Calculated properties

| crystal | system | method | remark | result |
|---|---|---|---|---|
| dissociation of adsorbed CO₂ into adsorbed CO and O on O-precovered Mo(110) (6.2 O atoms per nm²) | cell cross-section 1.12 nm^2 | harmonic transition-state theory on optB88-vdW//rev-vdW-DF2 | the same calculation in rev-vdW-DF2 missed its lab check on clean surfaces' barriers; the layer rearranges into a higher form than its reference, and a lower one may exist | log10 of the forward rate constant in s⁻¹ (200 °C) 10.7; log10 of the forward rate constant in s⁻¹ (300 °C) 11.2; log10 of the forward rate constant in s⁻¹ (400 °C) 11.5; log10 of the backward rate constant in s⁻¹ (300 °C, per site at unit coverages) -3.5 |
| the reaction NH2* + O* → NH* + OH* on Rh(111) | - | harmonic transition-state theory on optB88-vdW//rev-vdW-DF2 | the same calculation in rev-vdW-DF2 missed its lab check on barriers | log10 of the forward rate constant in s⁻¹ (200 °C, per site at unit coverages) 1.2; log10 of the forward rate constant in s⁻¹ (300 °C, per site at unit coverages) 3.3; log10 of the forward rate constant in s⁻¹ (400 °C, per site at unit coverages) 4.7; log10 of the backward rate constant in s⁻¹ (300 °C, per site at unit coverages) 3.0 |
| IrO(CH₂CHCH₂)* fragmentation step giving IrO* + CH₂CHCH₂* on an Ir(111) slab | - | harmonic transition-state theory on r2SCAN+rVV10//rev-vdW-DF2 | the same calculation in rev-vdW-DF2 missed its lab check on barriers | log10 of the forward rate constant in s⁻¹ (200 °C) 8.5; log10 of the forward rate constant in s⁻¹ (300 °C) 9.3; log10 of the forward rate constant in s⁻¹ (400 °C) 9.8; log10 of the backward rate constant in s⁻¹ (300 °C, per site at unit coverages) 2.6 |
| reaction cyclo[CH(SiH3)CHCHCHCH]* → cyclo[CH(SiH2)CHCHCHCH]* + H* on Si/Ti-terminated C54-TiSi2(131) (axes a < b < c) | - | harmonic transition-state theory on RPBE//rev-vdW-DF2 | - | log10 of the forward rate constant in s⁻¹ (200 °C) 13.0; log10 of the forward rate constant in s⁻¹ (300 °C) 13.0; log10 of the forward rate constant in s⁻¹ (400 °C) 13.1; log10 of the reaction probability per collision from the gas (300 °C) -0.6 |
| ligand dissociation step Ru(acac)(CO)(ad) → acac(ad) + Ru(CO)(ad) on the (0001) facet of Ru | acac: acetylacetonate | harmonic transition-state theory on optB88-vdW//rev-vdW-DF2 | the same calculation in rev-vdW-DF2 missed its lab check on barriers; DFT didn't follow the whole path | log10 of the forward rate constant in s⁻¹ (200 °C) 1.5; log10 of the forward rate constant in s⁻¹ (300 °C) 3.2; log10 of the forward rate constant in s⁻¹ (400 °C) 4.3; log10 of the backward rate constant in s⁻¹ (300 °C, per site at unit coverages) 6.8 |
| surface reaction CH₃N(CH₂)CH₃_ads → CH₃N(CH)CH₃_ads + H_ads on single-crystal Cu(111) | - | harmonic transition-state theory on rev-vdW-DF2 | this method missed its lab check on barriers | log10 of the forward rate constant in s⁻¹ (200 °C) 3.4; log10 of the forward rate constant in s⁻¹ (300 °C) 5.2; log10 of the forward rate constant in s⁻¹ (400 °C) 6.5; log10 of the backward rate constant in s⁻¹ (300 °C, per site at unit coverages) 8.5 |
| dissociation of adsorbed SiCl₃N(CH₃)₂ into adsorbed SiCl₂N(CH₃)₂ and Cl on the Ni/Si-terminated NiSi(111) surface | - | harmonic transition-state theory on optB88-vdW//rev-vdW-DF2 | the same calculation in rev-vdW-DF2 missed its lab check on barriers; the saddle is mainly another motion than the bond's breaking | log10 of the forward rate constant in s⁻¹ (200 °C) 8.9; log10 of the forward rate constant in s⁻¹ (300 °C) 9.5; log10 of the forward rate constant in s⁻¹ (400 °C) 9.9; log10 of the backward rate constant in s⁻¹ (300 °C, per site at unit coverages) -5.4; log10 of the reaction probability per collision from the gas (300 °C) -2.6 |
| dissociation of adsorbed AlHF₂ into adsorbed AlHF and F on the Al/Ir-terminated IrAl(110) surface | - | harmonic transition-state theory on optB88-vdW//rev-vdW-DF2 | the same calculation in rev-vdW-DF2 missed its lab check on barriers; a bond is so stretched that an adsorbate may be little more than its pieces; the saddle has no imaginary mode on a rigid slab | log10 of the forward rate constant in s⁻¹ (200 °C) 0.7; log10 of the forward rate constant in s⁻¹ (300 °C) 2.8; log10 of the forward rate constant in s⁻¹ (400 °C) 4.3; log10 of the backward rate constant in s⁻¹ (300 °C, per site at unit coverages) 10.4 |
| NH₂* + O* -> NH* + OH* step on the Al-terminated Al₃Ti(110) slab | - | harmonic transition-state theory on r2SCAN+rVV10//rev-vdW-DF2 | the same calculation in rev-vdW-DF2 missed its lab check on barriers | log10 of the forward rate constant in s⁻¹ (200 °C, per site at unit coverages) 5.0; log10 of the forward rate constant in s⁻¹ (300 °C, per site at unit coverages) 6.4; log10 of the forward rate constant in s⁻¹ (400 °C, per site at unit coverages) 7.3; log10 of the backward rate constant in s⁻¹ (300 °C, per site at unit coverages) 11.0 |
| formation of MoO* and OH* from MoO(OH)* on (101̄1)-oriented hexagonal MoSi₂ with a terminating Si layer | - | harmonic transition-state theory on rev-vdW-DF2 | this method missed its lab check on barriers; the barrier may be far too high, as the path may not begin at the reactant's lowest pose | log10 of the forward rate constant in s⁻¹ (200 °C) 2.0; log10 of the forward rate constant in s⁻¹ (300 °C) 4.0; log10 of the forward rate constant in s⁻¹ (400 °C) 5.4; log10 of the backward rate constant in s⁻¹ (300 °C, per site at unit coverages) 6.1 |
| surface reaction Co(CH₂CHCH₂)* + O* ⟶ Co(CH₂CHCH)* + OH* on the Co(0001) slab | - | harmonic transition-state theory on r2SCAN+rVV10//rev-vdW-DF2 | the same calculation in rev-vdW-DF2 missed its lab check on barriers | log10 of the forward rate constant in s⁻¹ (200 °C, per site at unit coverages) 3.6; log10 of the forward rate constant in s⁻¹ (300 °C, per site at unit coverages) 5.2; log10 of the forward rate constant in s⁻¹ (400 °C, per site at unit coverages) 6.4; log10 of the backward rate constant in s⁻¹ (300 °C, per site at unit coverages) 4.0 |
| dissociation of adsorbed CH₃CHCH into adsorbed CH₃CCH and an adsorbed H atom on Ni-terminated δ-Ni₂Si(100) (axes b < a < c) | - | harmonic transition-state theory on RPBE//rev-vdW-DF2 | - | log10 of the forward rate constant in s⁻¹ (200 °C) 1.6; log10 of the forward rate constant in s⁻¹ (300 °C) 3.6; log10 of the forward rate constant in s⁻¹ (400 °C) 5.0; log10 of the backward rate constant in s⁻¹ (300 °C, per site at unit coverages) 7.0 |
| the reaction H2O* + O* → 2 OH* on W(110) | - | harmonic transition-state theory on optB88-vdW//rev-vdW-DF2 | the same calculation in rev-vdW-DF2 missed its lab check on barriers; a lower minimum lies just before the saddle | log10 of the forward rate constant in s⁻¹ (200 °C, per site at unit coverages) 8.8; log10 of the forward rate constant in s⁻¹ (300 °C, per site at unit coverages) 9.4; log10 of the forward rate constant in s⁻¹ (400 °C, per site at unit coverages) 9.7 |